Q: What does r2SCAN+U shifted to the HSE06 gap give for alpha-SrCr2O4?
A: The refractive index at 589 nm (along a) is 2.04, the refractive index at 589 nm (along b) is 1.97 and the refractive index at 589 nm (along c) is 2.05.

Task: estimate the r2SCAN shifted to the HSE06 gap result for Ce2SbON in I-4m2.
Answer: refractive index at 589 nm (across c) 2.07 and refractive index at 589 nm (along c) 2.54

Task: estimate the r2SCAN+rVV10 shifted to the HSE06 gap result for C17H10F5FeNO in P21.
Answer: refractive index at 589 nm (nearly perpendicular to the bc plane) 1.78, refractive index at 589 nm (at 6° from c) 1.86 and refractive index at 589 nm (along b) 2.04

Q: What does r2SCAN+U+rVV10 shifted to the HSE06 gap give for HgMnBr5 in P-1?
A: The refractive index at 589 nm (at 15° from a) is 1.96, the refractive index at 589 nm (at 8° from c) is 2.01 and the refractive index at 589 nm (nearly perpendicular to the ac plane) is 2.43.

Q: What does r2SCAN+rVV10 shifted to the HSE06 gap give for InF in Pbcm?
A: The refractive index at 589 nm (along a) is 2.80, the refractive index at 589 nm (along b) is 3.73 and the refractive index at 589 nm (along c) is 4.36.

Task: estimate the r2SCAN shifted to the HSE06 gap result for Pb2PtNpO6 in C2/m.
Answer: refractive index at 589 nm (at 46° from c) 2.77, refractive index at 589 nm (along b) 2.84 and refractive index at 589 nm (at 29° from a) 2.91

Task: estimate the r2SCAN shifted to the HSE06 gap result for NaMn(CN)3 in R-3.
Answer: refractive index at 589 nm (across c) 2.20 and refractive index at 589 nm (along c) 2.44

Q: What does r2SCAN shifted to the HSE06 gap give for Cs4PdGe2O7 in P-1?
A: The refractive index at 589 nm (at 34° from b) is 1.69, the refractive index at 589 nm (at 26° from a) is 1.71 and the refractive index at 589 nm (at 49° from c) is 1.80.